Calculations on RbSm2CuS4 (Cmcm) with r2SCAN yield a C44 of 25.5 GPa, a C55 of 30.5 GPa and a C66 of 42.2 GPa.
Calculations on Ca2AgSn (P4/mmm) with r2SCAN yield a C11 of 87.0 GPa, a C12 of 12.8 GPa, a C13 of 29.8 GPa, a C33 of 69.5 GPa, a C44 of 31.6 GPa and a C66 of 14.2 GPa.
Calculations on Ca6Zn5Ge (Cmmm) with r2SCAN yield a C11 of 80.9 GPa, a C12 of 9.2 GPa, a C13 of 27.7 GPa, a C22 of 80.1 GPa, a C23 of 26.1 GPa and a C33 of 64.0 GPa.
Calculations on Ag2MgSnS4 (I-4) with r2SCAN yield a C11 of 68.6 GPa, a C12 of 51.3 GPa, a C13 of 50.7 GPa, a C33 of 67.0 GPa, a C44 of 20.1 GPa and a C66 of 23.5 GPa.
Calculations on Ba3Pd2Al9 (Immm) with r2SCAN yield a C44 of 28.8 GPa, a C55 of 51.5 GPa and a C66 of 34.9 GPa.
With r2SCAN, we obtain for LiHC2O2 (P-1) a C45 of -2.9 GPa, a C46 of 7.0 GPa and a C56 of 1.6 GPa.
With r2SCAN+rVV10, we obtain for C30H32N6NiO4P2S4 (P-1) a C24 of 0.4 GPa, a C25 of -0.7 GPa, a C26 of 0.2 GPa, a C34 of -8.9 GPa, a C35 of 1.5 GPa and a C36 of -2.1 GPa.
Calculations on Ta4VFe3 (Pmmm) with r2SCAN yield a C11 of 324 GPa, a C12 of 151 GPa, a C13 of 151 GPa, a C22 of 302 GPa, a C23 of 173 GPa and a C33 of 296 GPa.
With r2SCAN, we obtain for InPO4·H2O (P-1) a C24 of 3.1 GPa, a C25 of -2.0 GPa, a C26 of 8.5 GPa, a C34 of -17.4 GPa, a C35 of -10.9 GPa and a C36 of -1.2 GPa.
With r2SCAN+U, we obtain for NiCr2O4 (Ima2) a C11 of 352 GPa, a C12 of 171 GPa, a C13 of 133 GPa, a C22 of 227 GPa, a C23 of 139 GPa and a C33 of 298 GPa.
With r2SCAN, we obtain for phenakite-type BeP2N4 a C15 of 0.8 GPa.
With r2SCAN, we obtain for HfZrN2 (P4/mmm) a C11 of 478 GPa, a C12 of 221 GPa, a C13 of 119 GPa, a C33 of 585 GPa, a C44 of 129 GPa and a C66 of 232 GPa.
Calculations on BiTaF8 (P2_1/m) with r2SCAN+rVV10 yield a C11 of 39.2 GPa, a C12 of 18.8 GPa, a C13 of 28.1 GPa, a C22 of 56.3 GPa, a C23 of 20.8 GPa and a C33 of 69.2 GPa.
Calculations on BiMn(BO3)2 (P-1) with r2SCAN+U yield a C44 of 60.7 GPa, a C55 of 60.0 GPa, a C66 of 82.2 GPa, a C14 of -31.4 GPa, a C15 of 25.7 GPa and a C16 of -15.1 GPa.
With r2SCAN, we obtain for LaMn10Si2 (C2) a C11 of 145 GPa, a C12 of 23.2 GPa, a C13 of 45.3 GPa, a C22 of 124 GPa, a C23 of 27.8 GPa and a C33 of 138 GPa.
Calculations on K2Ca4USi4O16 (P-1) with r2SCAN yield a C24 of 11.8 GPa, a C25 of 6.6 GPa, a C26 of 5.3 GPa, a C34 of 1.3 GPa, a C35 of -4.2 GPa and a C36 of 7.6 GPa.